Computed values

HSE06 hybrid DFT predicts that N on O's site next to N on O's site in rutile GeO2 in P42/mnm (charge +1, spin 1/2, about C1 symmetry) (remark: this charge is never the stable one) has a net spin on all the Ge atoms of 0.04 electrons, a net spin on all the N atoms of 0.81 electrons and a net spin on all the O atoms of 0.15 electrons.

DD-PBE0 on HSE06 geometries predicts that a Zn interstitial defect (Zn<sub>i</sub>) in diamond-cubic Ge (lattice fixed at experiment, charge +1, spin S = 1/2, close to Td symmetry) (remark: probably depends on the cell's size) has a net spin on all the Ge atoms of 0.79 electrons and a net spin on all the Zn atoms of 0.21 electrons.